crystal, space group, system, functional, work function [eV]
Ti₂NbC, -, "(100)-cut slab, about 10 Å thick (on the ordered crystal's own axes), with Al for the outermost Ti", GGA-PBEsol, 4.37
CoNi₃(112̄0), R3̄m, 3.7 Å film, GGA-PBEsol, 4.59
Pt2Ni, I41/amd, "(001) surface, 5.7 Å film", GGA-PBEsol, 5.44
Ti₂VSi₃(010), Amm2, 7.5 Å film, r²SCAN, 4.48
GdPtSi, -, "(110)-cut slab, about 7 Å thick, with Au for the outermost Pt", HSEsol, 3.95
TiTaWRu(110), P4mm, 4.4 Å film, r²SCAN+rVV10, 4.63
D1a WNi₄(101), -, 9.0 Å film, r²SCAN+rVV10, 4.85
Ir3Pt, P4/mmm, "(110) surface, 5.8 Å film", HSE, 5.54